{"formula": "MoCs3O3H3", "sg": "No. 146", "case": "uniaxial strain ε = +1% along [1-100]", "xc": "HSE06 hybrid DFT", "calculated smallest direct gap [eV]": 4.151, "energy relative to the unstrained cell [meV/atom]": 0.126, "uniaxial stress, positive in tension [GPa]": 0.276}
{"formula": "Ti8C2N3", "sg": "No. 12", "case": "under biaxial strain of +0.75% in the (001) plane", "xc": "PET-OMat-S (machine-learned potential)", "volume [Å³/atom]": 12.1}